| compound | symmetry | system | method | remark | calculated VBM–CBM gap [eV] |
|---|---|---|---|---|---|
| trigonal cesium potassium sodium phosphide CsKNaP | P-3m1 | (10-10) surface plane, 13.5 Å thick film | HSE06 hybrid DFT | doubtful: the result may have an error that comes from the set-up or the analysis | 0.35 |
| tetragonal radium magnesium fluoride Ra2MgF6 | I4/mmm | (1 0 0) surface plane, 6.1 Å thick film | HSE12 | - | 7.79 |
| francium thallium chloride FrTlCl3 | - | film, in (110) orientation,, thickness ~8 Å, F replacing the outermost Cl atoms | HSE06 hybrid DFT | - | 3.11 |
| hexagonal Mg-Pd-Au compound MgPd3Au3 | P63/m | (0001) surface plane, 9.3 Å thick film | WC | - | 0.00 |
| rhombohedral Fe-Ni compound Fe4Ni | R-3m | (10-11) surface plane, 8.4 Å thick film | SOGGA | - | 0.00 |
| MoWRh4 | P-1 | - | r2SCAN meta-GGA | - | 0.00 |
| monoclinic Fe-Pd-Ni compound FePdNi4 | C2/m | (1 1 0) surface plane, 9.6 Å thick film | HSE06 hybrid DFT | - | 0.00 |
| cubic Ti-Fe-Ir-Ga compound TiFeIrGa | F-43m | - | HSE06 hybrid DFT | - | 1.34 |